Within r²SCAN with spin–orbit coupling, electrons in Sr4HfO6 (R-3c) is found to have a Seebeck coefficient at 900 K (doping 1e+18 per cm³) of -771 μV/K, a Seebeck coefficient at 900 K (doping 1e+19 per cm³) of -573 μV/K, a Seebeck coefficient at 900 K (doping 1e+20 per cm³) of -374 μV/K and a Seebeck coefficient at 900 K (doping 1e+21 per cm³) of -170 μV/K.
Within HSE06 with spin–orbit coupling, electron transport in orthorhombic PtTiSi (Pnma) is found to have a Seebeck coefficient at 900 K (doping 1e+18 per cm³) of 4 μV/K, a Seebeck coefficient at 900 K (doping 1e+19 per cm³) of 3 μV/K, a Seebeck coefficient at 900 K (doping 1e+20 per cm³) of -5 μV/K and a Seebeck coefficient at 900 K (doping 1e+21 per cm³) of -47 μV/K.
Within HSE06 with spin–orbit coupling, electrons in ZnGeAsP (I212121) is found to have a Seebeck coefficient at 900 K (doping 1e+18 per cm³) of -684 μV/K, a Seebeck coefficient at 900 K (doping 1e+19 per cm³) of -486 μV/K, a Seebeck coefficient at 900 K (doping 1e+20 per cm³) of -294 μV/K and a Seebeck coefficient at 900 K (doping 1e+21 per cm³) of -130 μV/K.
Within HSE06 with spin–orbit coupling, electron transport in monoclinic SnCdAg2SeS3 (Cm) is found to have a Seebeck coefficient at 900 K (doping 1e+18 per cm³) of -405 μV/K, a Seebeck coefficient at 900 K (doping 1e+19 per cm³) of -217 μV/K and a Seebeck coefficient at 900 K (doping 1e+20 per cm³) of -80 μV/K.
Valence-band holes in triclinic CuC3N3H4Br (P-1) was studied in r²SCAN with spin–orbit coupling (remark: The holes are so heavy that they may hop rather than move in bands, which the calculation assumes), where its Seebeck coefficient at 900 K (doping 1e+18 per cm³) equals 851 μV/K, its Seebeck coefficient at 900 K (doping 1e+19 per cm³) equals 652 μV/K, its Seebeck coefficient at 900 K (doping 1e+20 per cm³) equals 454 μV/K and its Seebeck coefficient at 900 K (doping 1e+21 per cm³) equals 255 μV/K.
Within r²SCAN with spin–orbit coupling, valence-band holes in tetragonal ordered GaSb0.75As0.25 (I-42m) (remark: The undoped crystal's own electrons and holes change the coefficient by 10 μV/K or more up to 10¹⁸ per cm³ at 600 K and up to 10¹⁹ at 900 K, and the second set's often at heavier doping and lower temperature too. Those values, of which some even have their sign reversed, hang on the gap, and on giving electrons and holes the same relaxation time. r2SCAN usually makes a gap too narrow. HSE06 gives these bands a gap of 0.73 eV) is found to have a Seebeck coefficient at 900 K (doping 1e+18 per cm³) of -88 μV/K, a Seebeck coefficient at 900 K (doping 1e+19 per cm³) of 259 μV/K, a Seebeck coefficient at 900 K (doping 1e+20 per cm³) of 190 μV/K and a Seebeck coefficient at 900 K (doping 1e+21 per cm³) of 80 μV/K.
Holes in La5AgSe8 (I-4) was studied in HSE06 with spin–orbit coupling, where its Seebeck coefficient at 900 K (doping 1e+18 per cm³) equals 734 μV/K, its Seebeck coefficient at 900 K (doping 1e+19 per cm³) equals 536 μV/K, its Seebeck coefficient at 900 K (doping 1e+20 per cm³) equals 337 μV/K and its Seebeck coefficient at 900 K (doping 1e+21 per cm³) equals 140 μV/K.
Holes in CaZr4(PO4)6 (R-3) was studied in HSE06 with spin–orbit coupling (remark: The holes are so heavy that they may hop rather than move in bands, which the calculation assumes), where its Seebeck coefficient at 900 K (doping 1e+18 per cm³) equals 810 μV/K, its Seebeck coefficient at 900 K (doping 1e+19 per cm³) equals 612 μV/K, its Seebeck coefficient at 900 K (doping 1e+20 per cm³) equals 414 μV/K and its Seebeck coefficient at 900 K (doping 1e+21 per cm³) equals 218 μV/K.